Calculated properties

Pt12MnHf3 (#123)
functional: r²SCAN
remark: the magnetic order is undecided
largest atomic moment: 4.23 μB
magnetisation: 0.22 T
size of the spin polarisation at Fermi level: 11 %
lead of parallel spins over the best other order: 0.0 meV per magnetic atom

Fe13Ge2 (P-1)
functional: r²SCAN
largest atomic moment: 2.81 μB
magnetisation: 2.17 T
size of the spin polarisation at Fermi level: 32 %
lead of parallel spins over the best other order: 77 meV per magnetic atom

cubic strontium molybdate(IV)
functional: r²SCAN
largest atomic moment: 0.78 μB
magnetisation: 0.00 T
size of the spin polarisation at Fermi level: 0.00 %
lead of parallel spins over the best other order: -96 meV per magnetic atom

Bi2Mn2Ba2O (#194)
functional: r2SCAN+rVV10
largest atomic moment: 3.66 μB
magnetisation: 0.00 T
lead of parallel spins over the best other order: -97 meV per magnetic atom